Benchmark for HoBe13 (Fm-3c)

### Density
| source | value | notes |
|---|---|---|
| r²SCAN | 3.57 g/cm³ | calculated |
| expt. | 3.51 g/cm³ | X-ray density |